First-principles data

| Compound | System | Method | Remark | Result |
|---|---|---|---|---|
| CH3CH2I(ads) → CH2CH2I(ads) + H(ads) on Ru(0001) with 1.3 nm⁻² of preadsorbed 2,4-dimethylpentadienyl | 1.59 nm² cell, dmpd: 2,4-dimethylpentadienyl | harmonic transition-state theory on rev-vdW-DF2 | this method missed its lab check on clean surfaces' barriers; any barrier to entering the layer is left out; the saddle is mainly another motion than the bond's breaking; may be too fast, as any rise to the separated fragments isn't counted; a reactant or product has no intact minimum; further bonds break past the saddle | log10 of the reaction probability per collision from the gas (300 °C, if the layer doesn't block it) 0.0 |
| elementary step Al(CH3)2Cl* → Al(CH3)Cl* + CH3* over the Al termination of Al3Ta(110) in the presence of preadsorbed fluorine (15.1 atoms/nm²) | in-plane cell area 1.4 nm² | harmonic transition-state theory on r²SCAN+rVV10//rev-vdW-DF2 | the same calculation in rev-vdW-DF2 missed its lab check on clean surfaces' barriers; the layer has a lower arrangement that the search missed; the saddle has no imaginary mode on a rigid slab; the surface itself rearranges; counts from the reactant's rearranged layer; the search may have missed a lower arrangement of the layer; may include a further rebuilding of the surface; any barrier to entering the layer is left out; may be too fast, as any rise to the separated fragments isn't counted | log10 of the reaction probability per collision from the gas (300 °C, if the layer doesn't block it) -6.3 |
| surface reaction Si2H6* → SiH3SiH2* + H* over Ir(111) at a Me-amd coverage of 2.5 per nm² | 1.61 nm² cell, Me-amd: N,N'-dimethylacetamidinate | harmonic transition-state theory on RPBE//rev-vdW-DF2 | the saddle is mainly another motion than the bond's breaking; further bonds break past the saddle | log10 of the reaction probability per collision from the gas (300 °C, if the layer doesn't block it) -13.1 |
| reaction Pt(CH3)3(Cp)* → Pt(CH2)(CH3)2(Cp)* + H* on Si-terminated PtSi(011) (axes b < a < c) precovered with 5.7 I per nm² | in-plane cell area 1.58 nm² | harmonic transition-state theory on optB88-vdW//rev-vdW-DF2 | the same calculation in rev-vdW-DF2 missed its lab check on clean surfaces' barriers; may be too fast, as any rise to the separated fragments isn't counted | log10 of the reaction probability per collision from the gas (300 °C, if the layer doesn't block it) -22.1 |
| reaction TiCpCl3* → Ti(cyclo[CCHCHCHCH])Cl3* + H* on Al-terminated Al3Ti(110) precovered with 17.1 H per nm² | in-plane cell area 1.4 nm² | harmonic transition-state theory on r²SCAN+rVV10//rev-vdW-DF2 | the same calculation in rev-vdW-DF2 missed its lab check on clean surfaces' barriers; the surface itself rearranges; the layer rearranges into a higher form than its reference, and a lower one may exist; the search may have missed a lower arrangement of the layer; any barrier to entering the layer is left out; may be too fast, as any rise to the separated fragments isn't counted | log10 of the reaction probability per collision from the gas (300 °C, if the layer doesn't block it) -3.4 |
| AlH(CH3)2* → AlH(CH3)* + CH3* step on an Al-terminated θ-CuAl2(001) slab carrying 2.2 co-adsorbed hfac per nm² | 1.83 nm² cell, hfac: hexafluoroacetylacetonate | harmonic transition-state theory on RPBE//rev-vdW-DF2 | counts from the reactant's rearranged layer; the search may have missed a lower arrangement of the layer | log10 of the reaction probability per collision from the gas (300 °C, if the layer doesn't block it) -7.8 |
| RuCl2(CO)3(ad) → RuCl(CO)3(ad) + Cl(ad) on RuSi(110) (CsCl prototype, Ru/Si-terminated) with N(CH3)2 precoverage 3.1 nm⁻² | in-plane cell area 0.97 nm² | harmonic transition-state theory on optB88-vdW//rev-vdW-DF2 | the same calculation in rev-vdW-DF2 missed its lab check on clean surfaces' barriers; the barrier may be too high, as the path starts above the reactants' lowest state; the surface itself rearranges; may be too fast, as any rise to the separated fragments isn't counted | log10 of the reaction probability per collision from the gas (300 °C, if the layer doesn't block it) 0.0 |
| surface reaction N2H4(ads) → 2 NH2(ads) on Rh(111) with 1.9 preadsorbed Cp ligands per nm² | in-plane cell area 1.57 nm² | harmonic transition-state theory on rev-vdW-DF2 | this method missed its lab check on clean surfaces' barriers; any barrier to entering the layer is left out | log10 of the reaction probability per collision from the gas (300 °C, if the layer doesn't block it) 0.0 |
| MoCl4* dissociation to MoCl3* + Cl* over Si-precovered, Si-terminated tetragonal MoSi2(112) (16.9 adatoms/nm²) | in-plane cell area 1.24 nm² | harmonic transition-state theory on r²SCAN+rVV10//rev-vdW-DF2 | the same calculation in rev-vdW-DF2 missed its lab check on clean surfaces' barriers; the layer has a lower arrangement that the search missed; the surface itself rearranges; counts from the reactant's rearranged layer; the barrier may be too low, as DFT didn't follow the whole path; may be too fast, as any rise to the separated fragments isn't counted | log10 of the reaction probability per collision from the gas (300 °C) 0.0 |
| H loss from Si3H8* to give SiH3SiH2SiH2* and H* on the Si-terminated (110) facet of Mo3Si already carrying 8.9 Cl adatoms per nm² | in-plane cell area 1.35 nm² | harmonic transition-state theory on RPBE//rev-vdW-DF2 | the barrier may be too high, as the path starts above the reactants' lowest state; the saddle has no imaginary mode on a rigid slab; the layer rearranges into a higher form than its reference, and a lower one may exist; the barrier may be too low, as DFT didn't follow the whole path | log10 of the reaction probability per collision from the gas (300 °C, if the layer doesn't block it) -30.1 |
| SiH2I2* → SiH2I* + I* on the Ni-terminated (100) surface of δ-Ni2Si (b < a < c setting) with 2.9 CH2CHCH2/nm² preadsorbed | in-plane cell area 1.05 nm² | harmonic transition-state theory on r²SCAN+rVV10//rev-vdW-DF2 | the same calculation in rev-vdW-DF2 missed its lab check on clean surfaces' barriers; the barrier may be too high, as the path starts above the reactants' lowest state; the saddle has no imaginary mode on a rigid slab; the layer rearranges into a higher form than its reference, and a lower one may exist; the barrier may be too low, as DFT didn't follow the whole path | log10 of the reaction probability per collision from the gas (300 °C, if the layer doesn't block it) 0.0 |
| the reaction Al(C2H5)3* → Al(C2H5)2* + C2H5* on Al-terminated γ-TiAl(110) precovered with 7.3 Br per nm² | 1.37 nm² cell | harmonic transition-state theory on RPBE//rev-vdW-DF2 | the layer has a lower arrangement that the search missed; the saddle has no imaginary mode on a rigid slab; the surface itself rearranges; may include a further rebuilding of the surface; any barrier to entering the layer is left out; the saddle is mainly another motion than the bond's breaking; may be too fast, as any rise to the separated fragments isn't counted | log10 of the reaction probability per collision from the gas (300 °C, if the layer doesn't block it) -10.8 |
| N2H4* → NH2NH* + H* on Mo(321) precovered with 9.0 CO/nm² | in-plane cell area 1.11 nm² | harmonic transition-state theory on RPBE//rev-vdW-DF2 | the layer has a lower arrangement that the search missed; counts from the reactant's rearranged layer; the search may have missed a lower arrangement of the layer; any barrier to entering the layer is left out | log10 of the reaction probability per collision from the gas (300 °C, if the layer doesn't block it) -4.3 |
| reaction SiH2Cl2* → SiH2Cl* + Cl* on Ni/Si-terminated NiSi(111) precovered with 1.9 (EtCp) per nm² | in-plane cell area 1.54 nm² | harmonic transition-state theory on RPBE//rev-vdW-DF2 | any barrier to entering the layer is left out; only an estimate, as no saddle converged | log10 of the reaction probability per collision from the gas (300 °C, if the layer doesn't block it) -8.5 |
| the reaction Si2H6* → SiH3SiH2* + H* on Si-terminated TaSi2(10-12) precovered with 7.9 CH3 per nm² | 1.53 nm² cell | harmonic transition-state theory on r²SCAN+rVV10//rev-vdW-DF2 | the same calculation in rev-vdW-DF2 missed its lab check on clean surfaces' barriers; the layer has a lower arrangement that the search missed; the layer rearranges into a higher form than its reference, and a lower one may exist; the barrier may be too low, as DFT didn't follow the whole path; any barrier to entering the layer is left out | log10 of the reaction probability per collision from the gas (300 °C, if the layer doesn't block it) -3.0 |
| step SiCl4* → SiCl3* + Cl* on Cp-precovered CoSi(100) (Co/Si termination, 1.9 Cp nm⁻²) | in-plane cell area 1.56 nm² | harmonic transition-state theory on rev-vdW-DF2 | this method missed its lab check on clean surfaces' barriers; any barrier to entering the layer is left out; DFT didn't follow the whole path; may be too fast, as any rise to the separated fragments isn't counted | log10 of the reaction probability per collision from the gas (300 °C, if the layer doesn't block it) -0.7 |
| the reaction SiCl4* → SiCl3* + Cl* on Si-terminated IrSi(011) (axes b < a < c) precovered with 19.1 Ir per nm² | 1.57 nm² cell | harmonic transition-state theory on r²SCAN+rVV10//rev-vdW-DF2 | the same calculation in rev-vdW-DF2 missed its lab check on clean surfaces' barriers; may be too fast, as any rise to the separated fragments isn't counted | log10 of the reaction probability per collision from the gas (300 °C) 0.0 |
| reaction RuF5* → RuF4* + F* on Al-terminated RuAl(100) precovered with 2.8 CH3CH(CH2)CH3 per nm² | in-plane cell area 1.07 nm² | harmonic transition-state theory on r²SCAN+rVV10//rev-vdW-DF2 | the same calculation in rev-vdW-DF2 missed its lab check on clean surfaces' barriers; any barrier to entering the layer is left out; may be too fast, as any rise to the separated fragments isn't counted | log10 of the reaction probability per collision from the gas (300 °C, if the layer doesn't block it) 0.0 |
| the reaction SiH2Cl2* → SiHCl2* + H* on Si-terminated tetragonal WSi2(112) precovered with 14.5 F per nm² | 1.24 nm² cell | harmonic transition-state theory on rev-vdW-DF2 | this method missed its lab check on clean surfaces' barriers; the layer has a lower arrangement that the search missed; the surface itself rearranges; counts from the reactant's rearranged layer; may include a further rebuilding of the surface | log10 of the reaction probability per collision from the gas (300 °C, if the layer doesn't block it) -12.8 |
| the reaction Al(CH3)2Cl* → Al(CH3)Cl* + CH3* on Al/Ir-terminated IrAl(110) precovered with 3.9 Al per nm² | 1.02 nm² cell | harmonic transition-state theory on rev-vdW-DF2 | this method missed its lab check on clean surfaces' barriers; the saddle is mainly another motion than the bond's breaking; may be too fast, as any rise to the separated fragments isn't counted; further bonds break past the saddle | log10 of the reaction probability per collision from the gas (300 °C) 0.0 |
| H loss from Co(CH2CHCH2)(CO)3* to give Co(CH2CHCH)(CO)3* and H* on the Si-terminated (111) facet of CoSi2 already carrying 8.1 Cl adatoms per nm² | in-plane cell area 1.49 nm² | harmonic transition-state theory on r²SCAN+rVV10//rev-vdW-DF2 | the same calculation in rev-vdW-DF2 missed its lab check on clean surfaces' barriers; the barrier may be too high, as the path starts above the reactants' lowest state; the layer rearranges into a higher form than its reference, and a lower one may exist; may be too fast, as any rise to the separated fragments isn't counted | log10 of the reaction probability per collision from the gas (300 °C, if the layer doesn't block it) -19.3 |
| the reaction RhF6* → RhF5* + F* on Si-terminated MnP-type RhSi(011) (axes b < a < c) precovered with 3.8 N(CH3)2 per nm² | 1.58 nm² cell | harmonic transition-state theory on rev-vdW-DF2 | this method missed its lab check on clean surfaces' barriers; the layer rearranges into a higher form than its reference, and a lower one may exist; any barrier to entering the layer is left out; may be too fast, as any rise to the separated fragments isn't counted | log10 of the reaction probability per collision from the gas (300 °C, if the layer doesn't block it) 0.0 |
| ScBr3(ad) → ScBr2(ad) + Br(ad) on Al/Sc-terminated Al3Sc(111) precovered with CH3CH(CH2)CH3 at 3.4 × 10¹⁴ cm⁻² | in-plane cell area 1.16 nm² | harmonic transition-state theory on optB88-vdW//rev-vdW-DF2 | the same calculation in rev-vdW-DF2 missed its lab check on clean surfaces' barriers; the barrier may be too high, as the path starts above the reactants' lowest state; the saddle has no imaginary mode on a rigid slab; the layer rearranges into a higher form than its reference, and a lower one may exist; any barrier to entering the layer is left out; may be too fast, as any rise to the separated fragments isn't counted | log10 of the reaction probability per collision from the gas (300 °C, if the layer doesn't block it) 0.0 |